According to r2SCAN on HSE06 geometries, interstitial hydrogen paired with a lithium dopant on an aluminum site (Hᵢ–Li_Al) in w-AlN (charge +1, spin 1, about Cs symmetry, nucleus: N with 4 Al at 1.87 to 1.90 Å, 2.91 Å from the atom with the most spin, mean of 2 alike) (remark: the ground state is unsure; in a test radical the isotropic part was over 25% off the all-electron value) has a ¹⁴N isotropic hyperfine coupling constant of 2.03 MHz and a ¹⁴N dipolar HFCC A_dip (A∥ = A_iso + 2A_dip) of 1.68 MHz.